tetragonal WP (tungsten monophosphide) (I4_1md) by DFT-LDA → density of states within about 0.2 eV of the Fermi level 0.543 states/eV per atom, mean Fermi velocity 4.686 10⁵ m/s
TaNbAl (I4mm) by SOGGA → density of states within about 0.2 eV of the Fermi level 1.008 states/eV per atom, mean Fermi velocity 2.874 10⁵ m/s